Ra2Ba2O(O2)3 in P4/mmm was studied in HSE06, where its net magnetic moment equals 0.00 μB per atom. Within r²SCAN, Co2ZnSi in P4/mmm is found to have a density of 8.05 g/cm³, a cohesive energy of 4.17 eV/atom and a states at Fermi level of 0.242 per eV per atom. cubic perovskite CsCdBr3 in Pm-3m was studied in r²SCAN, where its electronic permittivity by r2SCAN equals 3.76. Zr6AgPb in P-6m2 was studied in a learned potential, on a structure that the potential relaxed and DFT didn't, where its volume by a learned potential, on a structure that it relaxed and DFT didn't equals 21.72 Å³ per atom, its formation energy by a learned potential, on a structure that it relaxed and DFT didn't equals -0.085 eV per atom and its energy above rivals by a learned potential, on a structure that it relaxed and DFT didn't equals 79 meV per atom. a (111)-oriented ordered OsSb0.5P3.5 surface in P1 was studied in r2SCAN+rVV10 (remark: may be polar), where its surface energy equals 1.02 J/m². Ga3Al2O6(AsO4) in R-3 was studied in G0W0 with spin-orbit coupling, where its calculated band gap equals 5.19 eV. BeSiO3 in Ibam was studied in r²SCAN, where its net magnetic moment equals 0.00 μB per atom. Within HSE06+D3, SrCu2SiS4 in I-42m is found to have a formation energy of -1.08 eV per atom. La16TbIr15O48 in P-1 was studied in r2SCANh (remark: 4f levels left out), where its calculated band gap equals 1.98 eV. MgOsB2 in Pnma was studied in r²SCAN, where its density equals 8.95 g/cm³, its energy above competing phases equals 42 meV/atom, its cohesive energy equals 5.74 eV/atom and its states at Fermi level equals 0.18 per eV per atom. GdYGa18B4N24 in P1 was studied in r²SCAN (remark: the magnetic order is undecided), where its largest atomic moment equals 6.80 μB, its magnetisation equals 0.16 T and its lead of parallel spins over the best other order equals 0.0 meV per magnetic atom. Within r2SCAN+rVV10, Nb2Sn2C in R-3m is found to have a volume of 17.4 Å³ per atom. Within r2SCAN+U+rVV10, Tl23Cu8RuBr48 in P-1 (remark: the magnetic order is undecided) is found to have a net magnetic moment of 0.02 μB per atom. A Cl_S center in In2SeS2 in R3m was studied in the study of a defect (r2SCAN+rVV10, against HSE06's band edges), where its defect's formation energy in mid-gap, under the growth that favours it equals -0.06 eV. MgAs2O4 in P42/mbc was studied in r2SCAN+U, where its volume equals 14.0 Å³ per atom. Within a hydrogen-like model (on r2SCAN's band mass), a Cu_i center in ordered Sc0.25Al0.75N in Cmmm (remark: a hydrogen-like estimate) is found to have a defect's donor level, below the conduction-band bottom of 0.01 eV and a defect's deepest level, from the nearer band edge of 0.01 eV. Cs2LiInBi2 in P-4m2 was studied in r2SCAN+rVV10, where its calculated band gap equals 0.00 eV. BaMn4FeGe2Sb in P4/nmm was studied in r2SCAN, for its lowest face, where its surface energy equals 0.62 J/m² and its work function equals 1.37 eV. a (100)-oriented Mg4Zn3O7 surface in Cmmm was studied in the study of adsorption in HSE06 (starting from r2SCAN's structures), where its adsorption energy of H2O by HSE06 equals -0.50 eV. Within r²SCAN, Sc9Sn2N8 in P-3m1 is found to have a formation energy of -1.88 eV per atom. Within RPBE, a (111)-oriented Ba2RhH6 surface in Fm-3m is found to have an adsorption energy of CO by RPBE of -0.38 eV, an adsorption energy of N2 by RPBE of -0.22 eV and an adsorption energy of CO less that of N2 by RPBE of -0.16 eV. GaZr4C2S4 in P2/m was studied in r²SCAN, where its net magnetic moment equals 0.00 μB per atom. V3AuC2 in C2/m was studied in r²SCAN, where its largest atomic moment equals 1.05 μB, its magnetisation equals 0.00 T, its size of the spin polarisation at Fermi level equals 0.00 % and its lead of parallel spins over the best other order equals -8 meV per magnetic atom. ThGa in I41/amd was studied in revTPSS, where its net magnetic moment equals 0.00 μB per atom.